First-principles data

PBEsol run on HfMg2O4 (space group C2/m) finished: frequency of the lowest Γ-point optical mode (negative values denote imaginary frequencies) = 141.3 1/cm, average lattice thermal conductivity at room temperature = 13.43 W/m-K, isotopically pure lattice thermal conductivity κ_pure at room temperature, averaged over x, y and z = 13.53 W/m-K